1. Sb2OTe2, sheet, -0.75% biaxial strain in its plane: PBE average nearest-neighbor distance 2.503 angstrom, vertical distance between the top and bottom atoms 4.211 angstrom, minimum first-shell coordination distance d$_{min}$ of Te 2.788 angstrom, first-shell Te bond distance (max.) 3.068 angstrom
2. hexagonal-diamond Ge (P63/mmc), +2.4% shear strain between [11-20] and [0001]: PBE average nearest-neighbor distance 2.486 angstrom, minimum first-shell coordination distance d$_{min}$ of Ge 2.486 angstrom, first-shell Ge bond distance (max.) 2.508 angstrom